First-principles data

Crystal & Space group & Method & Bare plasma frequency ω_pl [eV] & Root-mean-square Fermi velocity [×10⁵ m/s] & Product of resistivity and mean free path [×10⁻¹⁶ Ω m²] & Smallest principal plasma frequency [eV] & Maximum plasma frequency [eV] & Resistivity × MFP along the best axis [×10⁻¹⁶ Ω m²] \\
\hline
Mg₂NiSn₂ & C2/m & r²SCAN & 3.91 & 6.20 & 21.9 & 3.40 & 4.65 & 17.2 \\
ordered Ba₂Mg₀.₅Zn₀.₅ & P4/mmm & r²SCAN & 2.58 & 3.55 & 27.9 & 1.41 & 2.99 & 21.3 \\
ZrFe4Ge2 & Pnnm & r²SCAN & 3.11 & 3.61 & 21.3 & 2.71 & 3.45 & 16.9 \\
Sc₄Ni₂GaGe₄ & C2/m & r²SCAN & 2.14 & 2.88 & 33.7 & 1.53 & 2.56 & 24.2 \\